At the PBEsol level, the 180° (11-20) wall in R3c-structured LiTaO<sub>3</sub> (Y-type domain wall, biaxial strain of -3% (⊥ c)) shows a wall width 2ξ of a tanh profile of 2.7 Å.
According to PBEsol, the 180° (10-10) wall in R3c-structured LiNbO<sub>3</sub> (180° X wall, ε<sub>xx</sub> = ε<sub>yy</sub> = +2%, z ∥ polar axis) has a wall width 2ξ of a tanh profile of 2.2 Å.
According to r2SCAN, the (100)-oriented 180° domain wall in tetragonal PbTiO<sub>3</sub> (biaxially strained by -1% in the plane perpendicular to the polarization) (remark: the same calculation in r2SCAN+rVV10 missed its lab check) has a wall width 2ξ of a tanh profile of 2.1 Å.